crystal, symmetry, system, theory, remark, result
c-silicon, -, "substitutional Al impurity adjacent to a Si self-interstitial, N↑ − N↓ equivalent to 1 μB at q = +2 and 0 μB at q = +1", r²SCAN, "it has rearranged away from the named sites; one charge would lose its carrier to a band; such barriers missed their lab check, and real ones can be far lower", "classical activation energy for hole capture at charge +1, from the CC diagram 0.03 eV; Eb (Marcus), hole capture, q = +1 0.03 eV"
Ta, Im-3m, "Cr on Ta's site at the ⟨100⟩ edge dislocation, Burgers vector ⟨100⟩, line along ⟨011⟩, glide plane (011), one defect per 9.3 Å of line", GGA-PBEsol, the same calculation in r2SCAN missed its lab check, "Eb to the dislocation, positive if attractive 1.28 eV"
monoclinic HfO2(010) between TiN(001) electrodes with 3.7 more O per nm², -, Ti atom (bonded to 1 H at 1.97 Å and 5 N at 2.02 to 2.17 Å; bonded to the added H; 4.1 Å into the electrode from the electrode's other outer plane) at interstitial H (2.7 Å into the electrode from the electrode's outer plane) in a stack, r²SCAN, one small model of the interface, q_Bader(Ti) in the ground state 1.74 e
free-standing 7-cation-layer (11-20) slab of hexagonal P-3m1 La2O3, -, "indices defined for lattice constants 3.9, 3.9, 6.1 Å, nothing adsorbed", r²SCAN+rVV10, not checked against measurements, absolute in-plane polar displacement of the cations with respect to the anions at mid-film 0.041 Å; size of the out-of-plane polar shift between the cation and anion sublattices in the middle of the film 0.000 Å